HSE06 (relaxed in HSE06) predicts that an interstitial O2 molecule in amorphous InGaZnO4 (cooled at 3 K/ps) (at a site beside a void where it rests at charge 0 as a triplet O2 molecule, with O bonded to Zn at 2.43 Å, and O bonded to no metal) (remark: a learned potential made the glass; not checked against measurements, and a related check on crystals missed; one site in one model; includes a lasting rearrangement of the glass) has a transition level below conduction band (0/-2) of 0.68 eV and a transition level below conduction band (0/-1) of 0.75 eV.